First-principles data

| Crystal | System | Theory | Remark | Result |
|---|---|---|---|---|
| unsupported 8-cation-layer ZrO<sub>2</sub> (001) slab cleaved from the monoclinic P21/c phase | relaxed in-plane lattice parameters, as-cut surface areas, clean surfaces | r2SCAN+rVV10 | not checked against measurements | out-of-plane distance between metal-ion layers 1 and 2, numbered from each free surface and averaged over the two 2.628 Å; out-of-plane distance between metal-ion layers 2 and 3, numbered from each free surface and averaged over the two 2.711 Å; out-of-plane distance between metal-ion layers 3 and 4, numbered from each free surface and averaged over the two 2.641 Å; out-of-plane distance between metal-ion layers 4 and 5, numbered from each free surface and averaged over the two 2.695 Å |
| a free-standing (001) film of 8 cation layers cut from polar orthorhombic (Pca21) HfO2 | polar axis c, with 2 H2O taken up on each face per 26 Å² cell, faces named by its polarization as cut | r2SCAN+rVV10 | not checked against measurements; the film left that phase as it relaxed, and what it became depends on the search | distance between cation planes 1 and 2, counting from the positively polarised side 2.771 Å; distance between cation planes 2 and 3, counting from the positively polarised side 2.323 Å; distance between cation planes 3 and 4, counting from the positively polarised side 2.821 Å; distance between cation planes 4 and 5, counting from the positively polarised side 2.300 Å; distance between cation planes 5 and 6, counting from the positively polarised side 2.821 Å; distance between cation planes 6 and 7, counting from the positively polarised side 2.317 Å |
| unsupported 5-cation-layer Hf<sub>0.5</sub>Zr<sub>0.5</sub>O<sub>2</sub> (-111) slab cleaved from the monoclinic P21/c phase | Hf planes alternating with Zr planes, NH<sub>3</sub> coverage: 3 per 44 Å² cell on each face | r2SCAN+rVV10 | not checked against measurements; sensitive to the arrangement of H | out-of-plane distance between metal-ion layers 1 and 2, numbered from the termination with the higher vacuum level 3.156 Å; out-of-plane distance between metal-ion layers 2 and 3, numbered from the termination with the higher vacuum level 3.161 Å; out-of-plane distance between metal-ion layers 3 and 4, numbered from the termination with the higher vacuum level 3.160 Å; out-of-plane distance between metal-ion layers 4 and 5, numbered from the termination with the higher vacuum level 3.157 Å |